Calculated properties

## missing nitrogen atom with 2 added hydrogen atoms near the GaN(0001)/Al₂O₃ interface, 0.9 Å inside GaN from interface 2, Al₂O₃/GaN on the (0001̄) N face
HISS results
remark: one site in one model; a metastable level in HSE06; the same calculation in HSE06 missed its lab check
ε(+3/+2) − E_VBM, GaN: 2.95 eV
ε(+2/+1) − E_VBM, GaN: 2.59 eV
ε(+1/0) − E_VBM, GaN: 4.03 eV
ε(0/-1) − E_VBM, GaN: 3.61 eV